- monoclinic InSb3S6 [#11]: r2SCAN+rVV10 shear modulus 10 GPa, Young's modulus 25 GPa
- hexagonal Tl3TaS2 [#187]: r2SCAN+rVV10 shear modulus 16 GPa, Young's modulus 43 GPa
- tetragonal CaPb5 [#123]: DFT (r2SCAN) shear modulus 16 GPa, Young's modulus 42 GPa
- delafossite YCuO2 [#166]: DFT (r2SCAN) shear modulus 37 GPa, Young's modulus 101 GPa
- AuCu3-type ScIn3 [#221]: DFT (r2SCAN) shear modulus 24 GPa, Young's modulus 65 GPa
- rhombohedral ScAlF6 [#148]: DFT (r2SCAN) shear modulus 39 GPa, Young's modulus 73 GPa
- rhombohedral InMo3Re3Se8 [#146]: r2SCAN+rVV10 shear modulus 39 GPa, Young's modulus 95 GPa
- tetragonal NbSe4 [#124]: DFT (r2SCAN) shear modulus 40 GPa, Young's modulus 97 GPa
- monoclinic SrLaC4 [#12]: DFT (r2SCAN) shear modulus 34 GPa, Young's modulus 88 GPa
- hexagonal CaHf3C2N2 [#194]: DFT (r2SCAN) shear modulus 154 GPa, Young's modulus 370 GPa
- orthorhombic Pb3Hf2S7 [#36]: r2SCAN+rVV10 shear modulus 20 GPa, Young's modulus 55 GPa
- ZrTeSe2 [P21/m]: r2SCAN+rVV10 shear modulus 23 GPa, Young's modulus 58 GPa
- Sc3MgZr4Tc16 [P3m1]: DFT (r2SCAN) shear modulus 38 GPa, Young's modulus 109 GPa
- tetragonal Ca4LaIr [#87]: DFT-PBEsol shear modulus 15 GPa, Young's modulus 37 GPa
- monoclinic LiLa2VO6 [#14]: DFT (r2SCAN) shear modulus 68 GPa, Young's modulus 169 GPa
- triclinic Ba16GeO17 [#1]: r2SCAN+rVV10 shear modulus 28 GPa, Young's modulus 74 GPa
- tetragonal Ti3MnFe8Ga4 [#99]: DFT (r2SCAN) shear modulus 59 GPa, Young's modulus 151 GPa
- monoclinic SrAg6Al4Ge2O12 [#12]: DFT (r2SCAN) shear modulus 62 GPa
- cubic Zr3PtAl2N [#227]: DFT-PBEsol shear modulus 116 GPa, Young's modulus 286 GPa
- tetragonal HgBeTe2 [#122]: DFT (r2SCAN) shear modulus 25 GPa, Young's modulus 64 GPa
- Li2AsP [P21/c]: DFT (r2SCAN) shear modulus 24 GPa, Young's modulus 60 GPa
- cubic La6Ni6P16S [#217]: DFT (r2SCAN) shear modulus 66 GPa, Young's modulus 164 GPa
- rhombohedral Y5N3S2 [#166]: DFT (r2SCAN) shear modulus 92 GPa, Young's modulus 223 GPa
- orthorhombic YNi2CuBe2 [#65]: DFT-PBEsol shear modulus 74 GPa, Young's modulus 189 GPa